Calculations on GePb₂SiSn₂ (#156) with PBE+SOC (remark: doubtful: it includes the strain energy of another functional's geometry) yield a mixing energy relative to Si₃GeSn₂ and Pb₃GeSn₂ in the P3m1 structure of 71.74 meV atom⁻¹.